Computed values

Task: estimate the HSE06-D3(BJ)//r2SCAN+rVV10 result for WCl5 adsorbed on a full inhibitor layer of bis(dimethylamino)dimethylsilane (bound by SiMe2(NMe2)2 + H* → SiC4H12N* + C2H7N; 1.8 per nm²) on amorphous Al2O3 with 7.2 OH per nm² (1.11 nm² cell) (remark: not checked against measurements; it binds more strongly between the inhibitors; one patch of a glass that a learned potential made; the slab has a lower form).
Answer: adsorption energy for molecular (undissociated) adsorption, negative if favorable -1.09 eV

Task: estimate the DFT (r2SCAN) result for V_O near the SiO2/4H-SiC(1-100) interface (1.2 Å into the amorphous SiO2 from interface 2, at a site bonded to 2 Si) (remark: one site in one model; the defect moves or rebonds away from this site; the same calculation in HSE06 missed its lab check).
Answer: thermodynamic charge-state transition energy (0/-2) measured from the valence band top of 4H-SiC 2.00 eV

Task: estimate the rev-vdW-DF2 result for a 5-layer stack of BN in Ab Bc Cb Bc Cb stacking (sites lettered from the bottom, anions in capitals) (remark: not checked against measurements).
Answer: theoretical electronic band gap 4.08 eV

Task: estimate the r2SCAN on HSE06 geometries result for Hf on Si's site in β-Si3N4 (P63/m) (charge -1, spin 1/2, about Cs symmetry, nucleus: N with 3 Si at 1.72 to 1.76 Å, 3.19 Å from the atom with the most spin) (remark: in a test radical the isotropic part was over 25% off the all-electron value).
Answer: isotropic hyperfine parameter A_iso of ¹⁴N 37.5 MHz and ¹⁴N anisotropic hyperfine constant b (A∥ = a + 2b) 1.92 MHz